DFT (r2SCAN) run on niobium monocarbide (Fm-3m), (110)[1-10] shear loading, all other σij = 0 (remark: past the first instability in r2SCAN) finished: stored elastic energy under 10.5% shear deformation = 99.4 meV atom⁻¹, stored elastic energy under 14% shear deformation = 169.5 meV atom⁻¹, stored elastic energy under 17.5% shear deformation = 250.9 meV atom⁻¹, stored elastic energy under 21% shear deformation = 338.1 meV atom⁻¹, stored elastic energy under 24.5% shear deformation = 426.4 meV atom⁻¹, stored elastic energy under 28% shear deformation = 512.2 meV atom⁻¹
DFT (r2SCAN) run on NiSi (Pnma), MnP-type structure, axes b < a < c, in hydrostatic tension finished: strain energy at 0.8% mean linear strain = 3.6 meV atom⁻¹, strain energy at 2% mean linear strain = 22.0 meV atom⁻¹, strain energy at 4% mean linear strain = 82.8 meV atom⁻¹, strain energy at 6% mean linear strain = 173.7 meV atom⁻¹
DFT (r2SCAN) run on RuSi (Pm-3m), in biaxial tension in (110), equal strains in the plane, free along its normal (remark: run without spin, though a magnetic state lies lower at the highest stress; past the first instability in r2SCAN) finished: strain energy at 6% biaxial strain = 99.7 meV atom⁻¹, strain energy at 8% biaxial strain = 166.0 meV atom⁻¹, strain energy at 10% biaxial strain = 240.5 meV atom⁻¹, strain energy at 12% biaxial strain = 318.8 meV atom⁻¹, strain energy at 14% biaxial strain = 397.4 meV atom⁻¹
DFT (r2SCAN) run on pentamolybdenum trisilicide (I4/mcm), W5Si3 structure, under uniaxial tensile stress along [100] finished: E_strain at tensile strain ε = 15% = 210.3 meV atom⁻¹, E_strain at tensile strain ε = 17.5% = 261.1 meV atom⁻¹, E_strain at tensile strain ε = 20% = 311.8 meV atom⁻¹, E_strain at tensile strain ε = 22.5% = 361.3 meV atom⁻¹
DFT (r2SCAN) run on TaAl3 (I4/mmm), D022 structure, in tension along [111], other stresses relaxed finished: E_strain at tensile strain ε = 1% = 1.3 meV atom⁻¹, E_strain at tensile strain ε = 2.5% = 8.1 meV atom⁻¹, E_strain at tensile strain ε = 5% = 30.3 meV atom⁻¹, E_strain at tensile strain ε = 7.5% = 63.9 meV atom⁻¹, E_strain at tensile strain ε = 10% = 106.5 meV atom⁻¹, E_strain at tensile strain ε = 12.5% = 154.6 meV atom⁻¹
DFT-PBEsol run on trinickel aluminide (Pm-3m), L1₂, (111) plane, [1-10] shear direction, other stresses zero finished: stored elastic energy under 17.5% shear deformation = 46.4 meV atom⁻¹, stored elastic energy under 19.2% shear deformation = 52.7 meV atom⁻¹, stored elastic energy under 21% shear deformation = 58.8 meV atom⁻¹
DFT (r2SCAN) run on TiAl (P4/mmm), L10 structure, in shear on (001) along [100], other stresses relaxed (remark: run without spin, though a magnetic state lies lower at the highest stress; past the first instability in r2SCAN) finished: stored elastic energy under 21% shear deformation = 221.6 meV atom⁻¹, stored elastic energy under 22% shear deformation = 236.8 meV atom⁻¹, stored elastic energy under 22.8% shear deformation = 248.0 meV atom⁻¹, stored elastic energy under 23.6% shear deformation = 260.3 meV atom⁻¹
DFT (r2SCAN) run on silicon (Fd-3m), ordered alloy formed by replacing 1 out of every 16 Si atoms with N, R3m Si15N cell, zero net charge, [111] tensile loading, transverse and shear stresses relaxed (remark: run without spin, though a magnetic state lies lower at the highest stress; the cell distorts with no load, and only one orientation of that was followed) finished: E_strain at tensile strain ε = 1% = 0.9 meV atom⁻¹, E_strain at tensile strain ε = 2.5% = 5.6 meV atom⁻¹, E_strain at tensile strain ε = 5% = 22.0 meV atom⁻¹, E_strain at tensile strain ε = 7.5% = 48.2 meV atom⁻¹, E_strain at tensile strain ε = 10% = 83.1 meV atom⁻¹, E_strain at tensile strain ε = 12.5% = 125.2 meV atom⁻¹
DFT (r2SCAN) run on copper (Fm-3m), uniaxial strain εzz, z ⊥ (111), εxx = εyy = εxy = 0 (remark: past the first instability in r2SCAN) finished: E_strain at tensile strain ε = 15% = 152.6 meV atom⁻¹
DFT (r2SCAN) run on gallium(III) nitride (P6_3mc), ordered alloy formed by replacing 1 out of every 4 Ga atoms with In, wurtzite, charge-neutral Ga3InN4 cell, space group P3m1, In occupying entire (0001) planes, (10-10)[-12-10] shear with all other stress components relaxed finished: stored elastic energy under 21% shear deformation = 140.3 meV atom⁻¹, stored elastic energy under 24.5% shear deformation = 182.4 meV atom⁻¹, stored elastic energy under 28% shear deformation = 226.0 meV atom⁻¹, stored elastic energy under 29.8% shear deformation = 247.5 meV atom⁻¹, stored elastic energy under 31.5% shear deformation = 268.5 meV atom⁻¹
DFT (r2SCAN) run on zinc(II) oxide (P6_3mc), wurtzite phase, strained uniaxially along the (11-20) normal, zero transverse strain finished: E_strain at tensile strain ε = 1.2% = 1.2 meV atom⁻¹, E_strain at tensile strain ε = 3% = 7.2 meV atom⁻¹, E_strain at tensile strain ε = 6% = 27.3 meV atom⁻¹, E_strain at tensile strain ε = 9% = 59.3 meV atom⁻¹, E_strain at tensile strain ε = 12% = 101.4 meV atom⁻¹, E_strain at tensile strain ε = 15% = 151.9 meV atom⁻¹